Calculated properties

Within HSE06 (partly with r²SCAN force constants) + T-matrix and Boltzmann transport, B on O's site in wurtzite ZnO (P63mc) (charge +3, B relaxed off the site, like an interstitial beside a vacancy, no free-carrier scattering, 1e20 defects/cm³, averaged over directions) (remark: the same calculation in r2SCAN missed its lab check on dopants that give free carriers; the defect's scattering is probably a little low; from a small supercell, whose images affect the defect strongly; the force constants are rough) is found to have a κ_ph at T = 200 K of 26.9 W/(m·K), a κ_ph at T = 400 K of 16.3 W/(m·K) and a κ_ph at T = 600 K of 11.9 W/(m·K). Within r²SCAN, a native Si interstitial in tetragonal LaSi2 (lanthanum disilicide) (No. 141) (remark: this method missed its lab check on diffusion in compounds; a lower path may exist) is found to have an activation energy for basal migration, measured from the lowest-lying metastable configuration on the path of 0.16 eV and a c-direction migration barrier E_m (reference: lowest metastable intermediate on the path) of 0.13 eV. An O atom (neighbours In at 2.13 Å (which has 6 O), In at 2.17 Å (6 O), In at 2.21 Å (5 O), In at 2.31 Å (6 O); 2.37 Å from the defect) at an O vacancy holding one H (charge +1; as H on metal; the missing O was bonded to 4 In; nearest metals In at 2.0 Å, In at 2.4 Å, In at 2.5 Å, In at 2.6 Å and In at 3.4 Å) in non-crystalline In2O3 was studied in LAK ΔSCF on r²SCAN geometries (remark: not checked against measurements; a learned potential made the glass; without the cell's charged background, about 0.2 eV higher per unit of positive charge), where its O 1s binding energy relative to the average for oxygen in the defect-free film equals 0.07 eV. Within rev-vdW-DF2, the reaction RhCl3* + H* → RhCl2* + HCl* on Rh(111) precovered with 11.9 H per nm² (1.01 nm² cell) (remark: this method missed its lab check on clean surfaces' barriers; the barrier may be too high, as the path starts above the reactants' lowest state; the barrier may be too low, as DFT didn't follow the whole path; DFT didn't follow the whole path) is found to have an activation barrier with respect to the separately adsorbed reactants of 1.62 eV. A surface Al atom (bonded to 3 O, and to F of the adsorbate; 0.2 Å above the adsorbate-free surface's top heavy atom) beside intact adsorbed CH2F2 on bare α-Al2O3(0001) (coverage 0.73 per nm²) was studied in HSE06 ΔSCF on r²SCAN+rVV10 geometries (remark: its lab check passed, but had no case like this; its calibration, in a metal, may not carry over), where its BE(Al 2p3/2) relative to E_vac of the surface prior to adsorption (single-line experimental calibration) equals 78.91 eV. an excess Ru atom in non-crystalline Ge2As3Se5 (in charge state 0, mean value across supercells) was studied in PBEsol on r²SCAN geometries (remark: not checked against measurements; a learned potential made the glass; the guest binds to a flaw of the glass in some cells; the glass settles at the lowest site, which raises the barrier; a lower path may be missing), where its activation barrier for moving 10 Å from the ground-state site equals 2.27 eV. Within DD-PBE0 on r²SCAN geometries, an excess Zr atom in non-crystalline Si3N4 (q = +3 e, Fermi level in mid-gap, arithmetic mean over the global-minimum sites of the cells) (remark: not checked against measurements; a learned potential made the glass; the guest binds to a flaw of the glass in some cells) is found to have a solution energy referenced to the isolated Zr atom of -4.65 eV. F_i in a-In-Ga-Zn-O (In:Ga:Zn = 1:1:4) (site-averaged) was studied in HSE (remark: a learned potential made the glass; not checked against measurements; a lower hop is often missed; one hop doesn't show how mobile it is), where its lowest barrier to a single site-to-site hop of F, q = -1 equals 0.80 eV.